Calculated properties

With SevenNet-l3i5 (machine-learned potential), we obtain for the neutral barium vacancy (V_Ba) in Al2Pt2Ba (P4/nmm, no. 129) (30-atom simulation cell, with respect to the elemental phases) an E_f of 2.41 eV.

With DFT-r2SCAN, we obtain for Ta2Ru3 (I4/mmm) a cell parameter a of 3.169 Å, a c-axis length of 15.61 Å, a density ρ of 14.09 g/cm³, an average nearest-neighbor distance ⟨d_NN⟩ of 2.628 Å and an average distance from Ta to its 8 nearest neighbors of 2.686 Å.

With DFT-r2SCAN, we obtain for Cu substituting for Ni in Mg2NiO4 (Imma) (1 in 4) a ΔE_sub of 1.85 eV.

With DFT-r2SCAN, we obtain for the neutral manganese vacancy (V_Mn) in Ti2MnO4 (I4_1/amd, no. 141) (28-atom simulation cell, with respect to the elemental phases) (remark: doubtful: it includes the strain energy of another functional's geometry) an E_f of -0.41 eV.

Calculations on radium at the lanthanum position (Ra_La) in rhombohedral CuLaO3 (with 12.5% radium) with DFT-HSE06 (remark: doubtful) yield a density of states N(E) averaged over approximately E_F ± 0.4 eV of 0.157 states/eV per atom.

With DFT-r2SCAN, we obtain for the (0 1 0) surface plane of Ag2AsS3 (Imm2, no. 44) (slab thickness = 5.7 Å) a surface formation energy of 0.27 J/m².

Calculations on the (1 0 0) surface plane of NiCo5Ir (I4mm, no. 107) (slab thickness = 6.3 Å) with BEEF-vdW yield a net spin moment of 1.38 μB/atom.

With HISS, we obtain for the (001) surface of Zr5Te4 (I4/m) (5.7 Å film) a work function of 3.63 eV.

With PBEsol+DMFT, we obtain for the (1 1 1) surface plane of Rh6Mn2B (Fm-3m, no. 225) (slab thickness = 4.5 Å) a largest screened d-shell local moment in the paramagnetic phase of 4.150 Bohr magnetons and a max. instantaneous d moment of 4.232 Bohr magnetons.

Calculations on GaZn3La4 (R-3m, no. 166) with WC yield a calculated band gap of 0.00 eV.

With DFT-r2SCAN, we obtain for Al substituting for Mg in MgO2 (Pa-3) (1 in 16) a cell parameter a of 4.823 Å, an average distance from the dopant site to its 6 nearest neighbors of 1.929 Å and a ΔV/V (per-atom volumes) of -0.670 %.

As measured, UAsS (P4/nmm) has an ordered moment of 1.14 μB (for U, neutron diffraction). With DFT-PBEsol, we obtain for UAsS (P4/nmm, no. 129) a density of states N(E) averaged over approximately E_F ± 0.2 eV of 1.620 states/eV per atom, a spin polarisation near the Fermi level of 78.68 % and a largest local spin magnetic moment μ_spin of 1.855 Bohr magnetons.

With DFT-PBEsol, we obtain for a neutral Rh-on-Ni antisite in LaNiRhSn2 (P4/nmm) (30-atom cell, from the pure elements) an E_f of -0.32 eV.

With DFT-PBEsol, we obtain for Cs2Te3 (Immm, no. 71) a reciprocal of the direction-averaged inverse hole effective mass of 1.236 m_0, a G_VRH of 9.94 GPa, an isotropic Young's modulus in the Voigt–Reuss–Hill (VRH) scheme of 25.19 GPa, a polycrystalline Poisson's ratio ν (Hill average) of 0.267 and a polycrystalline longitudinal sound velocity of 2.465 km/s.

Calculations on the (1 0 0) surface plane of AuFrI2Cl (I4/mmm, no. 139) (slab thickness = 12.2 Å) with DFT-HSE06 yield an average nearest-neighbor distance ⟨d_NN⟩ of 2.816 Å, a slab thickness d between the centres of the outermost atoms of 12.10 Å and a shortest interatomic contact of 2.286 Å.

Calculations on NbSc2LiO6 (R3, no. 146) with DFT-HSE06 yield a cell parameter a of 5.271 Å and a c-axis length of 14.41 Å.